## YScAlN₃ (yttrium scandium aluminum nitride) (Imm2)
r2SCAN meta-GGA results
ΔEf: -1.68 eV/atom

## Mg₄S₃Te (P3m1)
PET-MAD-S 1.6 (machine-learned potential) results
ΔEf: -1.49 eV/atom

## InGa2AlO6 (Cm)
rSCAN results
remark: doubtful: it includes the strain energy of another functional's geometry
ΔEf: -2.34 eV/atom

## Ca₆P₃Br₂Cl (P31m)
PET-OMAD-S (machine-learned potential) results
ΔEf: -1.62 eV/atom

## Pb₆SiC₃ (R3m)
rev-vdW-DF2 results
ΔEf: 0.70 eV/atom

## Y2Sc5GaN8 (P4/mmm)
r2SCAN meta-GGA results
ΔEf: -1.79 eV/atom

## SiGe₃ (P6₃mc)
LAK results
remark: doubtful: it includes the strain energy of another functional's geometry
ΔEf: 0.04 eV/atom

## BaNi₄In₂Si₄ (barium nickel indium silicide) (I4̄2m)
DFT (PBE) results
ΔEf: -0.29 eV/atom

## InAlO₃ (indium aluminum oxide) (P6₃/mmc)
RPBE results
remark: doubtful: it includes the strain energy of another functional's geometry
ΔEf: -2.03 eV/atom

## Al₃PAs₂ (C222₁)
DFT (PBE) results
ΔEf: -0.53 eV/atom

## Ru2CoNi (P2/m)
r2SCAN meta-GGA results
remark: doubtful: it includes the strain energy of another functional's geometry
ΔEf: 0.22 eV/atom

## BiSbTe₃ (Cm)
PBE+D3(BJ) results
ΔEf: -0.12 eV/atom